Within RPBE//rev-vdW-DF2, HCOOH* → HCOO* + H* on Ru(0001) with 0.6 p-cymene molecules per nm² preadsorbed (1.59 nm² cell, cymene: p-cymene) (remark: any barrier to entering the layer is left out) is found to have an E$_{TS}$ relative to the gas-phase reactant of 0.25 eV.